| compound | space group | case | functional | remark | result |
|---|---|---|---|---|---|
| intermetallic PdCoIn₂ | #225 | - | HSE12s | - | softest optical mode frequency at q = 0 (negative if unstable) 114.5 cm⁻¹ |
| intermetallic TiRu₃Al₂ | #65 | - | HSE06 | - | softest optical mode frequency at q = 0 (negative if unstable) 139.6 cm⁻¹ |
| GeBi₄Te₇ | #164 | under uniaxial strain of -2.4% in the [11-20] direction, other dimensions fixed | GFN1-xTB (tight binding) | - | softest optical mode frequency at q = 0 (negative if unstable) -147.6 cm⁻¹ |
| intermetallic TiPtZn | #63 | - | HSE03 | - | softest optical mode frequency at q = 0 (negative if unstable) 65.18 cm⁻¹ |
| intermetallic ZrCdGa₂ | #123 | under 1.5 GPa | PET-MAD-S 1.6 (machine-learned potential) | - | softest optical mode frequency at q = 0 (negative if unstable) 107.6 cm⁻¹ |
| tungsten dioxide | #160 | - | rVV10 | - | softest optical mode frequency at q = 0 (negative if unstable) 464.4 cm⁻¹ |
| Mg₃Hg₃S₄Se₂ | #99 | - | PBEsol | - | softest optical mode frequency at q = 0 (negative if unstable) 27.98 cm⁻¹ |
| intermetallic Pt₃Pd₂Cu | #164 | - | EAM (force field) | - | softest optical mode frequency at q = 0 (negative if unstable) 39.97 cm⁻¹ |
| ordered Zr₀.₅Ti₀.₅S₃ | #6 | +5.4% shear, axes [010] and [001] | r2SCAN+D3(BJ) | - | softest optical mode frequency at q = 0 (negative if unstable) 67.80 cm⁻¹ |
| intermetallic W₂IrRh | #123 | - | LDA | - | softest optical mode frequency at q = 0 (negative if unstable) 116.5 cm⁻¹ |
| TiVRu2Si4 | P4/mmm | on the lattice of TiVNi2Si4 | r2SCAN | - | softest optical mode frequency at q = 0 (negative if unstable) 103.4 cm⁻¹ |
| NiW3B4 | Cm | - | MACE-MPA-0 (machine-learned potential) | - | softest optical mode frequency at q = 0 (negative if unstable) 84.84 cm⁻¹ |
| SnGe₃Si₈ | #156 | - | PBEsol | - | softest optical mode frequency at q = 0 (negative if unstable) 46.70 cm⁻¹; average lattice thermal conductivity at room temperature 36.18 W/(m·K); in-plane (⊥ c) lattice thermal conductivity at room temperature 45.09 W/(m·K); lattice thermal conductivity (κxx + κyy + κzz)/3 at room temperature with one isotope per element 41.38 W/(m·K) |
| CdHg₄SSe₄ | #44 | - | Stillinger-Weber (force field) | - | softest optical mode frequency at q = 0 (negative if unstable) 38.12 cm⁻¹ |
| sulfur hexafluoride | #229 | under 8 GPa | CHGNet 0.3.0+D3(BJ) (machine-learned potential) | - | softest optical mode frequency at q = 0 (negative if unstable) -149.7 cm⁻¹ |
| GdSnC (gadolinium tin carbide) | #129 | - | HSE06 | doubtful: it relaxed to a cell whose proportions differ from the given one's by over 8% | softest optical mode frequency at q = 0 (negative if unstable) -200.2 cm⁻¹ |
| Cd₃HgS₃Te | #156 | - | PBEsol | - | softest optical mode frequency at q = 0 (negative if unstable) 24.58 cm⁻¹ |
| Au₃PS₄ | #31 | - | MACE-MPA-0 (machine-learned potential) | doubtful: it relaxed to a cell whose proportions differ from the given one's by over 8% | softest optical mode frequency at q = 0 (negative if unstable) -28.70 cm⁻¹ |
| In2Al3As3Bi2 | R3m | on the lattice of In2Al3As3Sb2 | r2SCAN | - | softest optical mode frequency at q = 0 (negative if unstable) 17.46 cm⁻¹ |
| Ca₄BiTe₂Br | #139 | - | MACE-MPA-0 (machine-learned potential) | - | softest optical mode frequency at q = 0 (negative if unstable) 52.96 cm⁻¹ |
| TlHF₂ | #166 | under uniaxial strain of +1% in the [0001] direction, other dimensions fixed | r2SCAN | - | softest optical mode frequency at q = 0 (negative if unstable) 47.05 cm⁻¹; average high-frequency dielectric constant 2.362; zero-frequency electronic refractive index (directional average) 1.537; ne − no -0.021 |
| Sr4AgAs | P2/m | - | rVV10 | - | softest optical mode frequency at q = 0 (negative if unstable) 37.06 cm⁻¹ |
| YGaF₆ (yttrium gallium fluoride) | #225 | (001) biaxial strain, ε = -2% | r2SCAN | - | softest optical mode frequency at q = 0 (negative if unstable) -96.47 cm⁻¹; average high-frequency dielectric constant 1.973; zero-frequency electronic refractive index (directional average) 1.405; ne − no 0.003 |
| intermetallic Nb₃Rh | #225 | - | MACE-MPA-0 (machine-learned potential) | - | softest optical mode frequency at q = 0 (negative if unstable) 155.3 cm⁻¹ |